First-principles data

* a-In–Ga–Zn–O with cation ratio In:Ga:Zn = 1:3:2, O atom (bonded to 1 In, 1 Ga and 1 Zn at 1.80 to 2.19 Å), defect-free quenched configuration #2: r²SCAN (remark: such values missed their lab check; a learned potential made the glass) ¹⁷O quadrupole coupling constant (C_Q) 5.21 MHz, EFG asymmetry parameter η 0.63
* the gas-phase dissociative electron attachment e⁻ + HfFCl → HfCl⁻ + F: r2SCAN-D4//ωB97X-D3(BJ) (remark: not checked against measurements) reaction threshold energy from thermochemistry at 0 K 6.39 eV
* MeNH2 adsorbed on amorphous HfO2 with 6.7 OH per nm², molecularly adsorbed at 0.84 per nm²: ωB97M-V//r2SCAN+rVV10 (remark: not checked against measurements; one small patch, and a learned potential made the glass) adsorption energy (negative if bound) -1.29 eV
* cubic boron monoarsenide, H_i–V_B complex, most stable geometry for each charge state: HSE06 (remark: not checked against measurements) (2-/-) CTL above the VBM 1.10 eV, pressure coefficient of ε(-1/-2) − E_V 5 meV/GPa, pressure derivative of the (-1/-2) level depth below the conduction-band minimum -12 meV/GPa
* unimolecular decomposition of WSCl(g) to WCl(g) and S(g): PBE0-D3(BJ)//ωB97X-D3(BJ) (remark: not checked against measurements) dissociation energy at 0 K 5.47 eV
* V_O+NH near the interface of amorphous Al2O3 on amorphous InGa3Zn2O8, within non-crystalline Al2O3, 0.7 Å from interface no. 1: HSE06 (remark: one site in one model) net spin polarization N↑ − N↓ in charge state +1 1 μB, largest Hirshfeld-projected spin on any one atom, an N atom, charge state +1 0.74 μB
* hexafluoroacetylacetone (enol) adsorbed on bare Mo(110), coverage 0.89 per nm², intact: r2SCAN+rVV10 adsorption-induced deformation energy of the surface 0.31 eV, deformation energy of the adsorbate 3.84 eV, interaction energy between the distorted adsorbate and distorted surface -7.79 eV, non-local dispersion part of the adsorption energy -0.83 eV
* reduced-density amorphous InGaZnO4 (ρ = 4.75 g cm⁻³), O atom (bonded to 1 In, 1 Ga and 1 Zn; to 2 In, 1 Ga and 1 Zn without the defect; 3.76 Å from the defect) at an O vacancy (charge 0; the missing O was bonded to 3 In and 1 Ga; nearest metals In at 2.0 Å, Ga at 2.0 Å, In at 2.2 Å, In at 2.5 Å and Zn at 3.5 Å): r²SCAN (remark: not checked against measurements; a learned potential made the glass; with the core hole its sign may differ) O 1s binding energy shift in the initial-state approximation, relative to the O mean in the pristine film -0.19 eV, initial-state chemical shift of the O 1s XPS binding energy from the same atom's defect-free value 0.00 eV
* gaseous ZnH(OMe), name: hydrido(methoxo)zinc: CCSD(T)//ωB97X-D3(BJ) (remark: not checked against measurements) IE_v 9.86 eV, adiabatic ionisation energy 9.50 eV
* gaseous FeF, name: iron monofluoride: ωB97X-D3(BJ) (remark: a ground state's spin is unsure) distance between Fe and F 1.783 Å
* gas-phase reaction AlMe → Al + Me: ωB97M(2)//PBE0-D3(BJ) (remark: not checked against measurements) bond-breaking enthalpy at 298 K 304.6 kJ/mol
* GaSb (gallium(III) antimonide) (space group No. 216), 1/2[1-10](111) slip, glide-set plane: PBEsol on r2SCAN geometries (remark: not checked against measurements) unstable stacking fault energy γ_usf with relaxation only normal to the slip plane 2534 mJ/m²
* Pt5Bi8I3 (space group No. 12), structure optimized with r2SCAN, axes chosen so that a > c > b: HSE06 (remark: without dispersion, so weakly bound layers or chains may lie too far apart) resistivity scaling figure of merit ρλ (constant-λ approximation, from orientation-averaged σ) 51.0 ×10⁻¹⁶ Ω m²
* clean (110) facet of W, reaction HfCl4 → HfCl3* + Cl* at a full inhibitor layer of 1,2-ethanedithiol (bound by ethanedithiol → C2H4* + 2 S* + H2; 2.0 per nm²), 1.48 nm² supercell: rev-vdW-DF2//r2SCAN+rVV10 (remark: not checked against measurements; the inhibitors move aside, over an unknown barrier) reaction energy to the adsorbed products, relative to the separated reactants -0.88 eV
* amorphous TiO2 with 4.1 OH/nm², reaction O-H* + HfCp2Me2 → O-Hf(C5H5)2Me* + CH4 (HfCp2Me2 = bis(cyclopentadienyl)dimethylhafnium), 1.46 nm² periodic slab, gas held at 10 Pa: transition-state theory on optB88-vdW//r2SCAN+rVV10 (remark: r2SCAN+rVV10 missed its lab check on sticking probabilities; one patch of a glass that a learned potential made) log10 of the net rate per site in s⁻¹ at 150 °C, for this reaction in the absence of competing ones 4.1, log10 of the net rate per site in s⁻¹ at 250 °C, for this reaction in the absence of competing ones 4.1, log10 of the net rate per site in s⁻¹ at 350 °C, for this reaction in the absence of competing ones 4.0, log10 of the net rate per site in s⁻¹ at 450 °C, for this reaction in the absence of competing ones 3.8
* bare Cu(111), ordered monolayer of the amine C18H39N (R-NH2 → RNH2*, R = octadecyl), 3.64 molecules per nm², 1 per cell: optB88-vdW on rev-vdW-DF2 geometries (remark: this kind of calculation missed its lab check; such changes were mostly too negative; noisy by about 0.05 eV) work-function modification Δϕ due to the coating -2.33 eV
* amorphous In-Ga-O with In:Ga = 1:1, Ga atom (bonded to 4 O; to 5 O without the defect; 2.29 Å from the defect) at an O vacancy (charge +2; the missing O was bonded to 3 In and 1 Ga; nearest metals In at 2.2 Å, Ga at 2.3 Å, In at 2.5 Å, In at 2.6 Å and Ga at 3.8 Å): HSE06 on r2SCAN geometries (remark: such values missed their lab check; a learned potential made the glass) C_Q(⁷¹Ga) 13.7 MHz
* the gas-phase dissociative electron attachment e⁻ + SnH(NH2) → SnH⁻ + NH2: PBE0-D3(BJ)//ωB97X-D3(BJ) (remark: not checked against measurements) reaction threshold energy from thermochemistry at 0 K 1.90 eV
* gas-phase reaction CdI2 → CdI + I: CCSD(T)//PBE0-D3(BJ) bond-breaking enthalpy at 298 K 276.8 kJ/mol
* oxygen vacancy near the a-Al2O3/a-SiO2 interface, 5.2 Å into the amorphous Al2O3 from interface 1, total charge +1, reaction: H in the O vacancy → the vacancy + H on a nearby anion: HISS (remark: one path at one site in one model; the products have a lower arrangement; not checked against measurements) back-reaction barrier, E_b,rev 0.39 eV, ΔE_rxn 3.06 eV
* F on O's site in amorphous Ga-Zn oxide (Ga:Zn = 1:1), at an O site originally bonded to Ga at 1.83 Å, Ga at 1.84 Å, Zn at 1.98 Å: HSE06 (remark: a learned potential made the glass; not checked against measurements; one site in one model) energy change on filling the oxygen vacancy from ½F2 (charge 0 before and +1 after, Fermi level at the conduction band edge, negative if favourable) -3.60 eV, energy change on filling the oxygen vacancy from ½F2 (charge +2 before and +1 after, Fermi level at the conduction band edge, negative if favourable) -5.59 eV
* Si3N4 capped with SiO2, N atom (bonded to 1 H at 1.01 Å and 2 Si at 1.71 Å; 0.4 Å into the amorphous Si3N4 from the interface) in a stack: HSE06 ΔSCF (remark: atoms' shifts narrowly missed their lab check; one small model of the interface) N 1s chemical shift from the average binding energy in the bulk-like region of the amorphous Si3N4 0.86 eV
* wurtzite GaN (space group P63mc), Tc on Ga's site, net spin 2 μB at charge +2 and 1 μB at charge +1: r2SCAN + one-dimensional multiphonon theory with HSE06 coupling (remark: such values missed their lab check badly, and real capture can be far faster) direct MPE hole capture cross section at 300 K (initial charge +1) 1.9e-21 cm²
* the aqueous oxidation of the Si-H bond of Si-H on the dimer of a nine-atom cage cut from Si(100) and capped with H (a cluster model of silicon) by peracetic acid, 3 further explicit waters, etchant at 1 mol/L, one-step oxidation: ωB97M-V/C-PCM//B3LYP-D4 (remark: this method missed its lab check; probably too high, as this functional overestimates saddles with a long O-O bond) ΔG(separated reactants → TS) at 25 °C with Si–O/H–O forming, Si–H/O–O breaking and 2 H transferring 147.1 kJ/mol
* clean Si0.75Ge0.25(001)-2×1, strained to the lattice of Si (−1.0%), reaction SiH4(g) → SiH3* + H* (dissociative adsorption; SiH3 goes to the Ge atom and H to the Si atom) at the two atoms of one dimer (bare Si and bare Ge), 2.36 nm² cell: transition-state theory on r2SCAN+rVV10 (remark: this method missed its lab check on barriers; one random arrangement of the alloy) log10(rate/s⁻¹) per free site from the gas at 1 Torr, 400 °C 2.8, log10(rate/s⁻¹) per free site from the gas at 1 Torr, 600 °C 2.9, log10(rate/s⁻¹) per free site from the gas at 1 Torr, 800 °C 3.0, log10(rate/s⁻¹) per free site from the gas at 1 Torr, 1000 °C 3.1, log10 k (s⁻¹) for barrier crossing from the adsorbed state, 400 °C 9.5, log10 k (s⁻¹) for barrier crossing from the adsorbed state, 600 °C 10.2
* ZnO (zinc(II) oxide), V_Zn–V_O complex, most stable geometry for each charge state: DD-r2SCAN (remark: not checked against measurements) V_rel (q = 0) 7.9 Å3, dE_f/dε for biaxial strain in the (001) plane, tension positive, q = 0 -97 meV/%, strain coefficient of the formation energy for uniaxial stress along [100], tension positive, charge state q = 0 -26 meV/%
* dissociation of adsorbed CH3O into adsorbed HCHO and an adsorbed H atom on Ni-terminated δ-Ni2Si(100) (axes b < a < c): optB88-vdW//rev-vdW-DF2 (remark: the same calculation in rev-vdW-DF2 missed its lab check) reaction barrier measured from the adsorbed reactant 1.06 eV
* NO on the Al-terminated (110) surface of Al3Ti: rev-vdW-DF2 (remark: this method missed its lab check on binding energies) harmonic free energy of adsorption at 10 Pa and 200 °C -1.82 eV, harmonic free energy of adsorption at 10 Pa and 300 °C -1.56 eV, harmonic free energy of adsorption at 10 Pa and 400 °C -1.30 eV
* gaseous OsH4⁻, doublet, anion of: osmium tetrahydride: ωB97X-D3(BJ) E_ZPE 0.637 eV, lowest harmonic vibrational frequency 96 1/cm, highest ν_harm 2118 1/cm
* C40 niobium disilicide (space group No. 180), (10-11)-oriented single crystal, current in the (10-11) plane at 90° to [-12-10], completely diffuse boundary scattering at the surfaces: r2SCAN + a Boltzmann size-effect model (remark: not checked against measurements; its bulk resistivity comes from a calculation that missed its lab check) ρ(295 K) of a square wire, w = h = 5 nm 71.4 μΩ cm, ρ(295 K) of a square wire, w = h = 10 nm 48.5 μΩ cm, ρ(295 K) of a square wire, w = h = 20 nm 37.1 μΩ cm
* BiF4 + F⁺ + 2e⁻ channel in the electron ionization of gas-phase BiF5: r2SCAN-D4//ωB97X-D3(BJ) (remark: not checked against measurements) reaction threshold energy from thermochemistry at 0 K 20.05 eV
* Cl–Ga pair (neutral atoms, isolated), lowest state found, classical two-body scattering using the repulsive portion of V(R), COM collision energy: scalar-relativistic ωB97M-V (remark: not checked against measurements) momentum-transport cross section for collisions at 100 eV 3.36 Å², momentum-transport cross section for collisions at 300 eV 1.95 Å², momentum-transport cross section for collisions at 1000 eV 1.01 Å², momentum-transport cross section for collisions at 3000 eV 0.482 Å²